Computed values

PBE+D3(BJ) run on AgAlO2 (No. 33), at 8 gigapascals finished: enthalpy relative to the I4mm phase = -734.3 meV/atom